amorphous InGaZnO₄ surface model (OH coverage = 6.9 nm⁻²), band of the symmetric C-H stretch of CH3 bonded to C (2 modes per cell) at the reacting site after the step O-AlMe(OiPr)* + H2O → O-Al(OH)(OiPr)* + CH4 (earlier: AlMe2(OiPr) monomer binds at O-H and loses Me as CH4), cell area 1.2 nm² by rev-vdW-DF2 (remark: such values missed their lab check in r2SCAN+rVV10; one small patch, and a learned potential made the glass; the product may have lower forms) -> intensity-weighted mean harmonic frequency 2928 cm⁻¹
(101)-oriented alpha-cristobalite SiO₂ with 4.9 Q3 Si-OH surface sites per nm², band of the rock of CH3 bonded to O (2 modes per cell) at the reacting site after the step O-HfCl3* + MeOH → O-HfCl2(OMe)* + HCl (earlier: HfCl4 binds at O-H and loses Cl as HCl), cell area 1.6 nm² by rev-vdW-DF2 (remark: such values missed their lab check in r2SCAN+rVV10; the product may have lower forms) -> intensity-weighted mean harmonic frequency 1144 cm⁻¹
bare Ru(0001), band of the symmetric Mo-Cl stretch of Cl bonded to Mo and Ru (one mode per cell) at the reacting site after the step MoCl3* → MoCl2* + Cl* (earlier: MoCl5 dissociates at its bond to Cl, then the fragment gives Cl to the face), 1.0 nm² cell by DFT-PBEsol (remark: such values missed their lab check in r2SCAN+rVV10; other bonds also changed, which the equation doesn't show; the product may have lower forms) -> harmonic vibrational frequency 305 cm⁻¹
diamond-cubic Ge in Fd-3m, B on Ge's site next to Si on Ge's site, at the measured lattice, charge -1, C3v symmetry, local vibrational mode: the 3rd highest of 4, 2-fold degenerate by DFT-r2SCAN -> harmonic frequency 357 cm⁻¹, harmonic vibrational frequency (64-site supercell, single k-point) 349 cm⁻¹, harmonic LVM frequency ω with ³⁰Si instead of ²⁸Si as the defect Si atom 348 cm⁻¹
clean Mo(110), band of the symmetric Mo-F stretch of F bonded to three Mo (one mode per cell) at the reacting site before the step F* + BF2* → BF3 (earlier: BF3 dissociates at its bond to F), cell area 1.1 nm² by DFT-PBEsol (remark: such values missed their lab check in r2SCAN+rVV10) -> harmonic vibrational frequency 406 cm⁻¹
hexagonal La₂O₃ in P-3m1, nearest-neighbor Zr_La–Hᵢ pair, charge +2, C1 symmetry, local vibrational mode: the 2nd highest of 3 found about its light atoms, a bend or wag of H across its bond to O by DFT-r2SCAN (remark: the structure may be metastable in r2SCAN; further local modes may be missing) -> harmonic frequency 1094 cm⁻¹, harmonic vibrational frequency of the deuterated defect (H → D) 785 cm⁻¹
hexagonal GaN, nearest-neighbor Li_Ga–Mn_Ga pair, charge -2, Cs symmetry, local vibrational mode: the 4th highest of 8, mostly of atoms other than the defect's Li, in a phonon gap by DFT-r2SCAN (remark: its lab check passed, but had no case like this) -> harmonic frequency 500 cm⁻¹, harmonic wavenumber ν̃ of the ⁶Li-labeled defect (⁶Li replacing ⁷Li) 504 cm⁻¹, harmonic frequency ω with nitrogen-15 substituted for one nitrogen-14 atom at a distance of 2.03 Å from the defect's lithium 493 cm⁻¹
H-saturated Si(100)-2×1 (two H per dimer, one on each Si), band of the C-C stretch of CH3 bonded to C (mixed with the skeletal bend at C bonded to three C and Hf; 2 modes per cell) at the reacting site after the step Si-H* + Hf(MeCp)2Me(OMe) → Si-Hf(MeCp)2(OMe)* + CH4, cell area 1.2 nm² by DFT-PBEsol (remark: the product may have lower forms) -> intensity-weighted mean harmonic frequency 629 cm⁻¹
Ir(111) with fcc-site O at one-quarter-monolayer coverage in a (2×2) arrangement, band of the bend of CH bonded to two C and Ru (mixed with the C-C stretch of CH bonded to two C and Ru; the 4th highest in wavenumber of 6 such; 2 modes per cell) at the reacting site after the step RuCp2 → Ru(C5H5)* + C5H5*, cell area 1.0 nm² by DFT-PBEsol (remark: such values missed their lab check in r2SCAN+rVV10; the product may have lower forms) -> intensity-weighted mean harmonic frequency 986 cm⁻¹
cubic Sc₂O₃ in Ia-3, Hᵢ defect, charge -1, C3 symmetry, local vibrational mode: the 2nd highest of 2 by PBEsol at r2SCAN's lattice -> harmonic vibrational frequency (80-site supercell, single k-point) 921 cm⁻¹
HfSiO₄ in I4₁/amd, nearest-neighbor P_Si–V_Hf pair, charge -3, C2v symmetry, local vibrational mode: the highest of 2 by PBEsol at r2SCAN's lattice (remark: its lab check passed, but had no case like this) -> harmonic frequency 1188 cm⁻¹
β-Si3N4(0001) with 6.0 NH2 and 6.0 NH per nm², band of the antisymmetric N-H stretch of weakly hydrogen-bonded NH2 bonded to Hf and Si (the lower in wavenumber of 2 such; one mode per cell) at the reacting site after the step N-HfCl2(NH2)* + NH3 → N-HfCl(NH2)2* + HCl (earlier: HfCl4 binds at N-H and loses Cl as HCl, then NH3 replaces the grafted group's Cl with NH2, releasing HCl), 1.5 nm² cell by rev-vdW-DF2 (remark: such values missed their lab check in r2SCAN+rVV10; the product may have lower forms) -> harmonic vibrational frequency 3411 cm⁻¹
amorphous HfO2 with 6.7 OH per nm², loss peak (mostly the bend of OH bonded to two Hf) in the infrared difference spectrum (after less before, reacting groups only, field normal to the surface, 20 cm-1 line width) of the step O-H* + O-HfCl3* → (O)2HfCl2* + HCl (earlier: HfCl4 binds at O-H and loses Cl as HCl), 1.2 nm² cell by r2SCAN+rVV10 (remark: such values missed their lab check in r2SCAN+rVV10; one small patch, and a learned potential made the glass; the product may have lower forms) -> harmonic vibrational frequency 1320 cm⁻¹
bare AlN(10-10), band of the symmetric N-C stretch of CH3 bonded to N (the higher in wavenumber of 2 such; 3 modes per cell) at the reacting site after the step Hf(NMe2)4 → Hf(NMe2)3* + NMe2*, 0.9 nm² cell by DFT-PBEsol (remark: the product may have lower forms) -> intensity-weighted mean harmonic frequency 947 cm⁻¹
zinc-blende GaP in F-43m, nearest-neighbor O_P–Hᵢ pair, charge +2, Cs symmetry, local vibrational mode: the 3rd highest of 4, a bend or wag of H across its bond to O by DFT-r2SCAN -> harmonic frequency 601 cm⁻¹, harmonic vibrational frequency (64-site supercell, single k-point) 602 cm⁻¹, harmonic vibrational frequency of the deuterated defect (H → D) 458 cm⁻¹, harmonic frequency ω with the defect oxygen atom labeled as ¹⁸O instead of ¹⁶O 597 cm⁻¹
pristine α-Al₂O₃(0001), band of the Si-O stretch of O bonded to three Al and Si (mixed with the symmetric Al-O stretch of O bonded to three Al and Si; one mode per cell) at the reacting site after the step SiMe2(NMe2)2 → SiMe2(NMe2)* + NMe2*, cell area 1.4 nm² by rev-vdW-DF2 (remark: such values missed their lab check in r2SCAN+rVV10; other bonds also changed, which the equation doesn't show; the product may have lower forms) -> harmonic vibrational frequency 761 cm⁻¹